HfCoGe2 [P4/nmm] by vdW-DF2 -> mean density of states in a window of roughly ±0.2 eV centred on E_F 0.599 states/eV per atom
Mg5RhCu [P4/mmm] by r2SCAN+SOC -> V/N 19 Å³ per atom
MnFePtNi9 [P4mm], -1.2% biaxial strain in the (001) plane by DFT (PBEsol) -> lattice constant a 3.494 angstrom, lattice constant c 10.74 angstrom, calculated density 10.56 g/cm³, nearest-neighbor distance averaged over all atoms 2.462 angstrom, shortest Ni nearest-neighbour distance 2.452 angstrom, longest center-to-vertex distance in the Ni coordination polyhedron 2.565 angstrom
MoCu3S4 [Ima2] by SevenNet-0 (machine-learned potential) (remark: doubtful: it relaxed to a cell whose proportions differ from the given one's by over 8%) -> E_form -0.3 eV per atom
Ru6Ti5 [#71], -2% biaxial strain in the (100) plane by v2-sregTM -> mean density of states in a window of roughly ±0.4 eV centred on E_F 0.684 states/eV per atom
InAu3 [#59], +0.75% shear strain between [010] and [100] by DFT-LDA -> mean density of states in a window of roughly ±0.2 eV centred on E_F 0.306 states/eV per atom
CdPd2Ba [#59] by hybrid DFT (HSE06) -> E_form -0.7 eV per atom
BiCl5 [#194] by HSE06+D3 -> electron effective mass m* 0.41 m0